Computed values

[HSE06] monoclinic ZrO2 in P21/c, monoclinic, zirconium-site cadmium (Cd_Zr), charge -1, spin 1/2, about C1 symmetry, nucleus: Zr with 7 O at 2.10 to 2.17 Å, 2.1 Å from the atom with the most spin (remark: this charge is never the stable one): ⁹¹Zr nuclear quadrupole coupling constant (NQCC) = -37.2 MHz, η_EFG = 0.10, ∫(ρ↑ − ρ↓) dV over the atom's Voronoi cell = -0.018 electrons, integrated s spin density inside the atomic PAW sphere = -0.003 electrons, spin-up minus spin-down p occupation in the atom's PAW sphere = -0.001 electrons, N_d↑ − N_d↓ in the atom's PAW sphere = -0.013 electrons
[r²SCAN on HSE06 geometries] ordered Hf0.5Zr0.5O2 in Pc, monoclinic, fluorine–titanium defect pair (F_O–Ti_Hf), polar orthorhombic phase, Hf and Zr in alternate (001) planes, charge -1, spin 1, on the O site with 2 Hf and 1 Zr at a mean 2.11 Å, about C1 symmetry, nucleus: Zr with 7 O at 2.05 to 2.26 Å, 3.89 Å from the atom with the most spin (remark: not checked against measurements; the sign means little, as η is near 1): ⁹¹Zr nuclear quadrupole coupling constant (NQCC) = 15.4 MHz